First-principles data

HSE06 on r2SCAN geometries predicts that an O atom (bonded to 3 In and 1 Zn; 2.34 Å from the defect) at an O vacancy holding two H (charge +2; as one H on metal and a hydroxyl; the missing O was bonded to 3 In; nearest metals In at 2.0 Å, In at 2.1 Å, In at 2.3 Å, Zn at 3.4 Å and In at 3.6 Å) in amorphous In-Zn oxide (In:Zn = 5:1) (remark: such values missed their lab check; a learned potential made the glass; the sign means little, as η is near 1) has a ¹⁷O quadrupole coupling constant (C_Q) of 1.18 MHz.
r2SCAN with semicore states gives an O atom (bonded to 2 In and 1 Ga at 1.82 to 2.18 Å) in a-In-Ga-O (cation ratio In:Ga = 1:2) (quenched sample no. 8, free of defects) (remark: such values missed their lab check; a learned potential made the glass) a ¹⁷O quadrupole coupling constant (C_Q) of 5.19 MHz.
r2SCAN with semicore states gives an O atom (bonded to 2 In and 2 Zn at 1.87 to 2.26 Å) in a-In-Zn-O (cation ratio In:Zn = 2:1) (quenched sample no. 6, free of defects) (remark: such values missed their lab check; a learned potential made the glass) a ¹⁷O quadrupole coupling constant (C_Q) of -2.38 MHz.
HSE06 on r2SCAN geometries predicts that an O atom (bonded to 1 Ga and 3 Zn; 3.21 Å from the defect) at an O vacancy holding two H (charge 0; as two H on metals; the missing O was bonded to 1 Ga and 3 Zn; nearest metals Ga at 1.6 Å, Zn at 2.1 Å, Zn at 2.2 Å, Zn at 3.0 Å and Zn at 3.5 Å) in a-Ga-Zn-O (cation ratio Ga:Zn = 1:5) (remark: such values missed their lab check; a learned potential made the glass; includes a lasting rearrangement of the glass) has a ¹⁷O quadrupole coupling constant (C_Q) of 2.97 MHz.
DFT-r2SCAN gives an O atom (bonded to 1 In and 2 Ga; 3.54 Å from the defect) at interstitial H (charge +1; as a hydroxyl; nearest metals Ga at 2.4 Å, In at 2.6 Å, Ga at 2.7 Å, Ga at 3.1 Å and Ga at 3.2 Å) in amorphous multicomponent oxide with In, Ga and Zn cations in a mole ratio of 3:2:1 (remark: such values missed their lab check; a learned potential made the glass; includes a lasting rearrangement of the glass) a ¹⁷O quadrupole coupling constant (C_Q) of 5.50 MHz and a ηQ of 0.43.
HSE06 on r2SCAN geometries predicts that an O atom (bonded to 4 Zn; 2.67 Å from the defect) at an O vacancy (charge +2; the missing O was bonded to 4 Zn; nearest metals Zn at 1.9 Å, Zn at 1.9 Å, Zn at 2.1 Å, Zn at 2.3 Å and Zn at 3.4 Å) in a-In-Zn-O (cation ratio In:Zn = 1:5) (remark: such values missed their lab check; a learned potential made the glass; includes a lasting rearrangement of the glass; the sign means little, as η is near 1) has a ¹⁷O quadrupole coupling constant (C_Q) of 3.67 MHz.
HSE06 on r2SCAN geometries predicts that an O atom (bonded to 4 In; 2.93 Å from the defect) at an O vacancy (charge +2; the missing O was bonded to 2 In and 1 Ga; nearest metals Ga at 2.1 Å, In at 2.2 Å, In at 2.3 Å, In at 3.2 Å and Zn at 3.3 Å) in amorphous In-Ga-Zn oxide (In:Ga:Zn = 3:1:1) (remark: such values missed their lab check; a learned potential made the glass; includes a lasting rearrangement of the glass) has a ¹⁷O quadrupole coupling constant (C_Q) of 1.94 MHz.
HSE06 on r2SCAN geometries predicts that an O atom (bonded to 3 Ga; 3.12 Å from the defect) at an O vacancy holding one H (charge +1; as H on metal; the missing O was bonded to 3 Ga; nearest metals Ga at 1.7 Å, Ga at 1.9 Å, Ga at 2.8 Å, Ga at 2.9 Å and Ga at 3.2 Å) in non-crystalline Ga2O3 (remark: such values missed their lab check; a learned potential made the glass) has a ¹⁷O quadrupole coupling constant (C_Q) of 5.46 MHz.